First-principles data

When a Cu_Pd center (next to 7 Ga, 1 Hf and 6 Pd) in HfPd₃Ga₂ in P3̄m1, no. 164 (1 of 18 replaced) is calculated with HSE06 hybrid DFT, the substitution energy is 1.39 eV.
We ran r2SCAN+D3(BJ) on a Te_S center in CdIn₂S₂Se₂ in C2, no. 5 (1 of 10 replaced) and found that its substitution energy is 0.73 eV.
When a Br_Se center in NbSn₄S₈Se₂ in P3̄m1, no. 164 (1 of 6 replaced) is calculated with rVV10 (remark: doubtful: the cells may differ in a second way, such as a distortion that only some of them made, so their differences needn't come from the stated change), the substitution energy is -0.74 eV.
We ran DFT-LDA on an Y_La center (6-fold site) in La₄Ti₃O₁₂ in R3̄, no. 148 (1 of 12 replaced) (remark: doubtful: it includes the strain energy of another functional's geometry) and found that its substitution energy is -0.01 eV.
We ran GGA-PBEsol on a Zn_Ir center (14-fold site) in Zr₃Ir₄ in R3̄, no. 148 (1 of 16 replaced) and found that its substitution energy is 0.19 eV.
When Cr substituting for Ga in zinc-blende GaP in F-43m (1 in 27) is calculated with PET-OMat-S (machine-learned potential), the substitution energy is 1.49 eV.
We ran HSE06 hybrid DFT on an Al_Ni center in TiNiP in Pnma, no. 62 (1 of 8 replaced) and found that its substitution energy is 1.57 eV.
We ran SOGGA on Be substituting for Mg in Mg2Cd3STe4 in Cm (1 in 6) (remark: doubtful: it includes the strain energy of another functional's geometry) and found that its substitution energy is 1.08 eV.
When a Ni_Co center in YCoGa₅ in P4/mmm, no. 123 (1 of 4 replaced) is calculated with DFT-LDA (remark: doubtful: it includes the strain energy of another functional's geometry), the substitution energy is 0.09 eV.
When a Bi_As center in CuAsTe₃ in P2₁, no. 4 (1 of 8 replaced) is calculated with r2SCAN meta-GGA, the substitution energy is -0.70 eV.
When a Ta_Nb center (site 2 of 3) in Nb₃WSeTe₇ in Cm, no. 8 (1 of 9 replaced) is calculated with HSE06 hybrid DFT (remark: doubtful: it includes the strain energy of another functional's geometry), the substitution energy is 0.31 eV.
When a Nb_Ta center in TaSn₃S₇Se in P3m1, no. 156 (1 of 4 replaced) is calculated with rVV10, the substitution energy is -0.11 eV.
We ran r2SCAN+rVV10 on an Al_B center (site 4 of 5) in In₂B₅N₇ in Cm, no. 8 (1 of 15 replaced) and found that its substitution energy is -0.76 eV.
When an As_N center in delta-tungsten mononitride (1 of 18 replaced) is calculated with r2SCAN meta-GGA (remark: doubtful), the substitution energy is 3.20 eV.
We ran GGA-PBEsol on Ti substituting for Ir in NbIr3 in Pm-3m (1 in 24) and found that its substitution energy is 0.15 eV.
When a Cu_Cd center in Pb₂CdSnSe₄ in P2/m, no. 10 (1 of 4 replaced) is calculated with GGA-PBEsol (remark: doubtful), the substitution energy is 1.08 eV.
We ran HSE06 hybrid DFT on As substituting for Ti in B2 TiRu in Pm-3m (1 in 16) and found that its substitution energy is 0.77 eV.
When a Zn_Sb center in stibioclaudetite (SbAsO₃) (1 of 8 replaced) is calculated with r2SCAN+rVV10 (remark: doubtful: it includes the strain energy of another functional's geometry), the substitution energy is 1.89 eV.
We ran GGA-PBEsol on a La_Ba center in Ba₂SrS₃ in P3̄m1, no. 164 (1 of 18 replaced) (remark: doubtful) and found that its substitution energy is -0.05 eV.
When a Cd_Cu center in Mg₂IrCuO₆ in R3, no. 146 (1 of 4 replaced) is calculated with r2SCAN+rVV10, the substitution energy is -0.48 eV.
When Cd substituting for Mg in Mg2Pd3Sn3 in P63/mcm (1 in 8) is calculated with HSE06 hybrid DFT, the substitution energy is 0.55 eV.
We ran rMS-RPBEl on a La_Ra center in RaAs₃ in C2/m, no. 12 (1 of 8 replaced) (remark: doubtful: it includes the strain energy of another functional's geometry) and found that its substitution energy is -0.05 eV.
When Fe substituting for Cu (site 1 of 2) in Cu3AsS4 in I-42m (1 in 12) is calculated with GGA-PBEsol, the substitution energy is 0.06 eV.
When a Hg_Zn center in Mg₅ZnO₆ in P3̄m1, no. 164 (1 of 4 replaced) is calculated with MACE-MPA-0 (machine-learned potential), the substitution energy is 3.49 eV.